We ran HSE06 on missing O atom near the interface of amorphous Al2O3 with amorphous InGa3Zn2O8 (0.8 Å into the amorphous InGa3Zn2O8 from interface 2, total charge 0, reaction: the O vacancy + H2 → 2 H on its cations) (remark: one path at one site in one model; not checked against measurements) and found that its energy of the transition state relative to the neutral site alone and H2 in the gas is 1.01 eV and its energy of the final state relative to the neutral site alone and H2 in the gas is -0.43 eV.